Simulation summary

compound; space group; case; functional; remark; result; expt.
Ca4YO(BO3)3; Cm; -; DFT (r2SCAN); -; "clamped-ion dielectric permittivity ε(∞) 3.02; ε_0 − ε_∞ 7.14; refraction index 1.74; birefringence 0.037; normal-incidence reflectance below the band gap 0.073; electronic contribution to the polarizability 21.4 Å³ per formula unit"; "size of the birefringence 0.041 (single crystal, at 1064 nm); Ca4YO(BO3)3 (Cm): refractive index 1.7152 (single crystal, at 1061 nm, middle principal value, Nd-doped)"
C14 ZrAl2; -; -; DFT (r2SCAN); without LO-TO splitting; top zone-centre optical mode 482 cm^-1; -
Mg2ZnO3 (magnesium zinc oxide); P-3m1; electrons; r2SCAN with spin–orbit coupling; -; "maximum S²σ/τ at 300 K 2.4 ×10¹⁰ W/(m K² s); maximum S²σ/τ at 600 K 6.6 ×10¹⁰ W/(m K² s); maximum S²σ/τ at 900 K 12 ×10¹⁰ W/(m K² s)"; -
KPt2Se3 (potassium platinum selenide); R-3m; at 600 K; r2SCAN+rVV10; -; "median speed of heat-carrying phonons along the lowest-κ direction 0.82 km s⁻¹; median heat-carrier lifetime in the least thermally conductive direction 19 ps"; -
BiInS2; C2/m; electrons; r2SCAN with spin–orbit coupling; The undoped crystal's own electrons and holes change the coefficient by 10 μV/K or more up to 10²⁰ per cm³ at 300 K, up to 10²⁰ at 600 K and up to 10²¹ at 900 K, and the second set's often at heavier doping and lower temperature too. Those values, of which some even have their sign reversed, hang on the overlap, and on giving electrons and holes the same relaxation time. r2SCAN can close a real gap. HSE06 gives these bands no gap; "maximum S²σ/τ at 300 K 8.2 ×10¹⁰ W/(m K² s); maximum S²σ/τ at 600 K 20 ×10¹⁰ W/(m K² s); maximum S²σ/τ at 900 K 24 ×10¹⁰ W/(m K² s)"; -
Ga4Se3S; P63mc; electrons; HSE06 with spin–orbit coupling; -; "900 K Seebeck coefficient when doped to 1e+18 carriers per cubic centimeter -668 μV/K; 900 K Seebeck coefficient when doped to 1e+19 carriers per cubic centimeter -470 μV/K; 900 K Seebeck coefficient when doped to 1e+20 carriers per cubic centimeter -277 μV/K; 900 K Seebeck coefficient when doped to 1e+21 carriers per cubic centimeter -116 μV/K"; -
BiSiTe3; R-3; holes; r2SCAN with spin–orbit coupling; The undoped crystal's own electrons and holes change the coefficient by 10 μV/K or more up to 10¹⁹ per cm³ at 600 K and up to 10¹⁹ at 900 K, and the second set's often at heavier doping and lower temperature too. Those values, of which some even have their sign reversed, hang on the gap, and on giving electrons and holes the same relaxation time. r2SCAN usually makes a gap too narrow. HSE06 gives these bands a gap of 0.39 eV; peak thermoelectric power factor per relaxation time at 300 K for a thermopower magnitude of 100 μV/K or more 5.0 ×10¹⁰ W/(m K² s); -
BaYCuTe3; Cmcm; at 300 K; r2SCAN+rVV10; -; "lattice component of thermal conductivity (κ_l) 1.6 W/mK; phonon thermal conductivity of the isotopically pure crystal 1.6 W/mK; phonon thermal conductivity for a grain size of 100 nm 1.3 W/mK; phononic thermal diffusivity 1.2 mm²/s; constant-volume heat capacity 1.31 MJ/(m³ K); heat-capacity-weighted anharmonic phonon linewidth as a percentage of frequency 2.7"; -